Simulation summary

At the HSE06-D3(BJ) level, the band of the Si-N stretch of NH2 bonded to Si (3 modes per cell) at the reacting site before the step N-H* + RuCp2 → N-Ru(C5H5)* + CpH on β-Si3N4(0001) with surface densities of 6.0 nm⁻² for NH2 and 6.0 nm⁻² for NH (1.5 nm² cell) (remark: not checked against measurements) shows an absolute IR intensity A per cell (E-field perpendicular to the surface) of 74 km/mol. At the r2SCAN+rVV10 level, a 6-atom Bi cluster on Ag(111) (lowest form found, unreacted with the surface) (remark: this method missed its lab check; a larger cell may hold a lower, longer shape) shows an E_b = [n E_adatom/slab − E_cluster/slab − (n − 1) E_slab]/n of 0.46 eV, a dissociation energy for loss of one atom as an isolated adatom of 0.51 eV, an E_bind per atom, free-atom reference (positive = stable) of 2.89 eV, an energy required to break up into separate 4- and 2-atom clusters on the surface of 0.49 eV and an energy required to break up into separate 3- and 3-atom clusters on the surface of 0.15 eV. According to ωB97M-V//ωB97X-D3(BJ), the gas-phase ligand exchange RuOF4 + Zn(C2H5)2 → RuO(C2H5)F3 + Zn(C2H5)F (remark: not checked against measurements) has an enthalpy change of the reaction at 298 K of -183.7 kJ/mol, a Gibbs free energy of the products relative to the reactants at 100 °C and 1 bar of -184.0 kJ/mol, a Gibbs free energy of the products relative to the reactants at 200 °C and 1 bar of -184.6 kJ/mol, a Gibbs free energy of the products relative to the reactants at 300 °C and 1 bar of -185.3 kJ/mol and a Gibbs free energy of the products relative to the reactants at 400 °C and 1 bar of -186.0 kJ/mol. At the optB88-vdW//rev-vdW-DF2 level, the reaction Ru(EtCp)2(g) + Al(C2H5)3(g) → RuAl(s) + 7/2 CH3CCH(g) + 19/4 C2H4(g) (remark: this method missed its lab check, putting depositions too far uphill) shows a reaction energy from total electronic energies of 8.08 eV, a free energy of reaction, ΔG_r, at 200 °C and a partial pressure of 1 bar for each gas of 2.55 eV, a free energy of reaction, ΔG_r, at 300 °C and a partial pressure of 1 bar for each gas of 1.52 eV and a free energy of reaction, ΔG_r, at 400 °C and a partial pressure of 1 bar for each gas of 0.49 eV. At the HSE06 ΔSCF level, an O atom (bonded to 3 Al at 1.78 to 1.89 Å; 3.2 Å from the defect's centre; 2.8 Å into the amorphous Al2O3 from the interface at the Si face (0001) of 4H-SiC) at an O vacancy (charge 0; 2.9 Å into the amorphous Al2O3 from the interface at the Si face (0001) of 4H-SiC) in a stack of 4H-SiC(0001)/Al2O3 interface structure (remark: atoms' shifts narrowly missed their lab check; one small model of the interface) shows an oxygen 1s binding energy minus its average over the interior of the amorphous Al2O3 lacking the defect of -0.85 eV. According to r2SCAN+rVV10, an antiparallel bilayer of H-WTe2 on ZrS2 in AbC AcA stacking (sites lettered from the bottom, anions in capitals, strained to a common lattice) (remark: not checked against measurements; rough, as the gap is nearly or fully closed) has a perpendicular distance between facing atomic planes of neighbouring layers of 3.233 Å, a potential step ΔV (upper minus lower vacuum) of 444.3 mV, an interlayer shear frequency ω_S in the rigid-layer model of 17.9 cm^-1, a rigid-layer breathing mode frequency of 32.7 cm^-1 and a sheet density of electrons donated by the lower layer to the upper layer of -13.30 ×10¹² cm⁻². According to TASK on r2SCAN+rVV10 geometries, a polar orthorhombic Hf0.5Zr0.5O2(111) thin film (space group Pca2_1) with iridium (111) top and bottom electrodes shorted together (6 cation planes thick, ordered alloy, fcc Ir strained to fit the film, abrupt single-domain model, polarization counted from cubic fluorite, with 1 O added for each outermost cation at its top interface, polarized away from the top interface) (remark: the same calculation in HSE06 missed its lab check) has an E_C − E_F at the interface that the polarisation points away from of 3.91 eV, an electron injection barrier at the electrode to which the polarization points of 2.79 eV, a hole SBH at the interface on the tail side of the polarization vector of 1.34 eV and a p-type Schottky barrier with polarisation pointing towards the interface of 2.46 eV. At the PBEsol on r2SCAN+rVV10 geometries level, (111)-oriented polar orthorhombic Hf0.5Zr0.5O2 (space group Pca2_1) between short-circuited (0001)-oriented ruthenium electrodes (6 cation planes thick, ordered alloy, hcp Ru strained to fit the film, abrupt single-domain model, polarization counted from cubic fluorite, with Zr in place of all the outermost cations at its top interface) (remark: not checked against measurements) shows a polarisation-induced change in mean electron barrier Δφ_n (both interfaces, up state minus down state) of 0.04 eV and an up-polarity energy with respect to down polarity of -0.03 J/m2. According to r2SCAN, an O atom (neighbours Ga at 1.93 Å (which has 4 O), Ga at 1.99 Å (4 O), In at 2.19 Å (5 O), In at 2.36 Å (6 O); 2.33 Å from the defect) at an O vacancy holding one H (charge +1; as H on metal; the missing O was bonded to 1 In and 2 Ga; nearest metals Ga at 1.9 Å, Ga at 2.1 Å, In at 2.2 Å, Ga at 3.6 Å and Ga at 3.6 Å) in non-crystalline In-Ga oxide of metal composition In:Ga = 1:5 (remark: not checked against measurements; a learned potential made the glass; without the cell's charged background, about 0.2 eV higher per unit of positive charge; with the core hole its sign may differ) has an initial-state O 1s binding energy relative to the average for oxygen in the defect-free film of 1.28 eV and a ΔE_B(O 1s, initial state) with respect to the same site in the defect-free cell of 1.38 eV. According to r2SCAN, rutile GeO2 (P42/mnm) with Ce on 4.17% of the Ge sites (1.5×10²¹ cm⁻³) (periodic array of neutral dopants, at the undoped r2SCAN lattice, site symmetry mmm, no spin-orbit coupling) (remark: not checked against measurements) has a theoretical host E_g without dopants of 2.453 eV. According to r2SCAN, a substitutional Si impurity at the La site next to a H interstitial defect in hexagonal lanthanum(III) oxide [P-3m1] (charge +2, C1 but nearly Cs symmetry, local vibrational mode: the 6th highest of 7) (remark: may depend on the cell's size and k-points) has a fraction of the mode's kinetic energy on an O atom 1.65 Å from the defect's Si (largest fraction among 3 such atoms) of 0.30, a kinetic energy distribution (KED) fraction for the 2nd most contributing of 3 O atoms located 1.65 Å from the defect Si of 0.25, a kinetic energy distribution (KED) fraction for the 3rd most contributing of 3 O atoms located 1.65 Å from the defect Si of 0.22 and a fraction of the mode's kinetic energy localized on the defect's Si atom of 0.20. According to DD-PBE0 on HSE06 geometries, a substitutional Sn impurity at the Hf site next to a substitutional W impurity at the Hf site in monoclinic hafnium dioxide [P21/c] (charge -1, spin 1/2, about C1 symmetry, nucleus: Hf with 7 O at 2.05 to 2.24 Å, 3.4 Å from the atom with the most spin) (remark: this charge is never the stable one; may be spin-contaminated) has a Voronoi atomic spin population ρ of 0.004 electrons. According to RPBE//r2SCAN+rVV10, the reaction Hf(OCH3)3* + F* + CH3OH(g) → Hf(OCH3)4* + HF(g) at the added Hf atom (originally bonded to 6 F) on HfF4(100) with an extra HfF4 formula unit (1.52 nm² cell) (remark: not checked against measurements) has a reaction energy for uptake of the ligand of 1.26 eV. At the r2SCAN level, Al on Ga's site next to Si on Ga's site in wurtzite GaN [P63mc] (charge +1, Cs symmetry, local vibrational mode: the 4th highest of 9 found about its light atoms, mainly a stretch of N-Si) (remark: further local modes may be missing; may lie within the host's longitudinal optical band) shows a fraction of the mode's kinetic energy on one N atom 1.79 Å from the defect Si atom of 0.52, a fraction of the mode's kinetic energy localized on the defect's Si atom of 0.13, a fraction of the mode's kinetic energy on one N atom 1.78 Å from the defect Si atom of 0.03, a fractional contribution to the mode's kinetic energy from the larger contributor of 2 nitrogen atoms 1.88 Å from the defect's aluminum of 0.03 and a fractional contribution to the mode's kinetic energy from the smaller contributor of 2 nitrogen atoms 1.88 Å from the defect's aluminum of 0.03. At the r2SCAN+rVV10 level, the etch step *Al + *OH + HCl(g) + H2O(g) → *Al-Cl + H2O(g) + H2O(g) (HCl turning OH into H2O, with H2O as the proton's relay) on Al2O3(1-102) (α phase) with a hydroxylated surface of 4.1 terminal and 4.1 bridging OH per square nanometre (1.22 nm² cell) shows a ΔE_ZPE (coadsorption of both molecules, before reaction) of 0.19 eV. At the r2SCAN+rVV10 level, the reaction In-O-H* + ZnEt2 → In-O-ZnEt* + C2H6 (next cycle's ligand exchange; following O-H* + InMe3 → O-InMe2* + CH4 and then O-InMe2* + H2O → O-InMe(OH)* + CH4 and then O-InMe(OH)* + H2O → O-In(OH)2* + CH4; the grafted In is bonded to one O and one OH of the surface) on hydroxylated α-cristobalite SiO2(101) (single silanols, 4.9 OH/nm²) (1.63 nm² cell) (remark: the starting surface has a lower form) shows a zero-point correction to the barrier height measured from the adsorbed reactants of -0.06 eV, a vibrational zero-point contribution to the saddle-point energy relative to the reactants at infinite separation of -0.04 eV and a zero-point energy correction to the adsorption energy before reaction of 0.02 eV. At the r2SCAN level, interstitial H in amorphous In-Ga-Mg-O with an In:Ga:Mg atomic ratio of 1:1:1 (18 sampled sites that can trap electrons, Fermi level at the conduction band minimum) (remark: a learned potential made the glass; not checked against measurements) shows a site fraction with stable q = +1 of 100 %. At the r2SCAN level, an extra Cl atom in amorphous Ta50C25N25 (in one cell, at the most stable site, with nearby atoms Ta 2.44, Ta 2.55, Ta 2.56, Ta 2.76 Å away) (remark: a most stable site has a host atom moved to another place, and a lower one may have been missed; a learned potential made the glass) shows a Cl vib. freq. (lowest of 3, fixed host) of 223 cm^-1, a vibrational wavenumber of Cl in the frozen host (intermediate of three modes) of 249 cm^-1 and a chlorine vibrational wavenumber in the fixed host (highest of three modes) of 344 cm^-1. According to r2SCAN on r2SCAN+rVV10 geometries, an O atom (in C12H10Co2O6; bonded to C; one of 4 alike) of reacted dicobalt hexacarbonyl tert-butylacetylene (rearranged) on clean monoclinic ZrO2(-111) slab (coverage 0.75 per nm²) (remark: other products may be lower; less sure, as electrons probably drifted into a level that the hole pulls down) has a Bader charge on core-ionised O, counting the hole's positive charge of -0.69 e and a gain in QTAIM electron population of the adsorbate due to the core hole (exaggerates the charge transfer) of 0.20. At the PBEsol level, vacancy-mediated Zr diffusion on the In sublattice in zinc-blende indium(III) phosphide [F-43m] (path: the lowest for long-range travel, charge -2) (remark: the same calculation in r2SCAN missed its lab check) shows a migration volume ΔV_m = ∂E_m/∂P of 2.8 Å³, a dE_m/dε for in-plane biaxial strain, (001) plane (ε > 0 in tension, min. over orientations) of -50 meV/%, a strain derivative of the migration barrier for biaxial strain in the (001) plane (tensile positive), maximum over orientations of 47 meV/%, a minimum strain derivative of the migration barrier over orientations, uniaxial stress along [110] (tensile strain positive) of -31 meV/% and a (∂E_m/∂ε)_max over orientations, uniaxial stress along [110], tension positive of 44 meV/%. At the LC-ωPBE-D3(BJ)/SMD//B3LYP-D4 level, Si–Si bond oxidation in Si(SiH3)F2-SiH3 (Si cluster model) by aqueous HO2⁻ (1 further explicit water, etchant at 1 mol/L, multistep oxidation) (remark: this method missed its lab check; with so few waters the barrier may be far off) shows a Gibbs free energy of activation ΔG‡ at 25 °C for the greatest climb from the reactants or any previously reached minimum of 41.2 kJ/mol and a common logarithm of the transition-state theory (TST) rate per bond per second in 1 molar etchant at 25 °C of 5.6. According to rev-vdW-DF2, the reaction 11/7 Mo5Si3(s) + Mo(N(CH3)2)4(g) → 6/7 MoSi2(s) + Si3N4(s) + 8 MoC(s) + 12 H2(g) (remark: this method missed its lab check, putting depositions too far uphill) has a reaction energy from total electronic energies of -5.93 eV, a free energy of reaction, ΔG_r, at 200 °C and a partial pressure of 1 bar for each gas of -13.85 eV, a free energy of reaction, ΔG_r, at 300 °C and a partial pressure of 1 bar for each gas of -14.94 eV and a free energy of reaction, ΔG_r, at 400 °C and a partial pressure of 1 bar for each gas of -16.07 eV. At the HSE06 level, a substitutional P impurity at the O site in wurtzite zinc(II) oxide (net spin 0 μB at charge +1 and 1 μB at charge 0) (remark: one charge is never the lowest (negative U); a lower electronic state was found; one vibration describes it poorly; such barriers missed their lab check, and real ones can be far lower) shows a classical activation energy for electron capture at charge +1, from the CC diagram of 0.45 eV and a classical activation energy for hole capture at charge 0, from the CC diagram of 0.00 eV. At the r2SCAN with HSE06 band edges level, a substitutional Bi impurity at the Al site in magnesium aluminum oxide spinel [Fd-3m] shows a maximum stable charge state of 2 e and a q_min (lowest stable charge state) of -3 e.